Simulation summary

When one H2O molecule in amorphous hydrogenated silicon carbide (a-SiC:H) containing 42 at.% hydrogen (Si40C44H60 model) is calculated with rev-vdW-DF2 on r2SCAN+rVV10 geometries (remark: not checked against measurements; the glass is a bond-switching model), the E(host + gas) − E(host) − E(free gas) at the most stable site (median of 5 cells) is -0.39 eV.

We ran ωB97M-V//ωB97X-D3(BJ) on the gas-phase dissociation AsMe2(NCO)⁺ → AsMe2 + NCO⁺ (remark: not checked against measurements) and found that its D(0 K) is 6.55 eV.

We ran LAK on r2SCAN geometries on an O atom (bonded to 1 In and 2 Ga; 3.69 Å from the defect) at an O vacancy holding one H (charge -1; as H on metal; the missing O was bonded to 2 In and 1 Ga; nearest metals Ga at 1.5 Å, In at 2.0 Å, In at 2.4 Å, Ga at 3.0 Å and Ga at 3.4 Å) in amorphous In-Ga oxide (In:Ga = 1:2) (remark: such values missed their lab check; a learned potential made the glass; metals trap two of the electrons, and in HSE06 such forms are almost never as stable as charge +1) and found that its ¹⁷O quadrupole coupling constant (C_Q) is 4.41 MHz.

When the band of the rock of CH3 bonded to Si (mixed with the wag of SiH2 bonded to C and Si; Si-C stretch of CH3 bonded to Si; the lower in wavenumber of 2 such; one mode per cell) at the reacting site after the step SiH3CH3(g) → SiH2CH3* + H* (at two bonded surface atoms (bare Si and bare Si)) on Si(110) slab with H atoms on the remaining surface sites (lateral cell size 1.3 nm²) is calculated with DFT (PBEsol) (remark: not checked against measurements; the product may have lower forms), the infrared intensity per cell for polarization perpendicular to the surface is 10 km/mol.